Computed values

bare TaN(100), cubic phase, distorted, acetylacetone (enol) adsorbed, 1.54 nm² cell
functional: transition-state theory on optB88-vdW//r2SCAN+rVV10
remark: not checked against measurements; a structure isn't fully relaxed; its electronic state is in doubt; the ideal slab's distortion is peculiar to this cell
activation energy of non-dissociative desorption at 250 °C (Arrhenius): 3.09 eV
log10 k_des (k_des in s⁻¹) for desorption of the intact molecule at 150 °C: -16.7
log10 k_des (k_des in s⁻¹) for desorption of the intact molecule at 250 °C: -9.6
log10 k_des (k_des in s⁻¹) for desorption of the intact molecule at 350 °C: -4.8
log10 k_des (k_des in s⁻¹) for desorption of the intact molecule at 450 °C: -1.4

clean (110) facet of W, HfCl4 adsorbed on a full inhibitor layer of FC6H4NH2 (bound by FC6H4NH2 → C6H5NF* + ½ H2; 2.7 per nm²), less one molecule per cell,, 1.48 nm² cell
functional: transition-state theory on optB88-vdW//r2SCAN+rVV10
remark: not checked against measurements; with estimated vibrations
activation energy of non-dissociative desorption at 250 °C (Arrhenius): 1.69 eV
log10 k_des (k_des in s⁻¹) for desorption of the intact molecule at 150 °C: -1.8
log10 k_des (k_des in s⁻¹) for desorption of the intact molecule at 250 °C: 2.0
log10 k_des (k_des in s⁻¹) for desorption of the intact molecule at 350 °C: 4.6

bare Cu(111), tris(acetylacetonato)rhodium adsorbed, 1.48 nm² cell
functional: transition-state theory on optB88-vdW//r2SCAN+rVV10
remark: not checked against measurements; a lower, reacted state exists
activation energy of non-dissociative desorption at 250 °C (Arrhenius): 0.76 eV
log10 k_des (k_des in s⁻¹) for desorption of the intact molecule at 150 °C: 10.2
log10 k_des (k_des in s⁻¹) for desorption of the intact molecule at 250 °C: 11.9
log10 k_des (k_des in s⁻¹) for desorption of the intact molecule at 350 °C: 13.1

a-HfO2 with an OH site density of 6.7 sites/nm², HfCl4 adsorbed on a full inhibitor layer of butyltrihydroxysilane (bound by Si(nBu)(OH)3 + OH* → SiC4H11O3* + H2O; 4.2 per nm²), less one molecule per cell,, 1.19 nm² cell
functional: transition-state theory on ωB97M-V//r2SCAN+rVV10
remark: not checked against measurements; one patch of a glass that a learned potential made; the reference layer relaxed to a lower form; with estimated vibrations
activation energy of non-dissociative desorption at 250 °C (Arrhenius): 1.78 eV
log10 k_des (k_des in s⁻¹) for desorption of the intact molecule at 150 °C: -3.9
log10 k_des (k_des in s⁻¹) for desorption of the intact molecule at 250 °C: 0.1
log10 k_des (k_des in s⁻¹) for desorption of the intact molecule at 350 °C: 2.9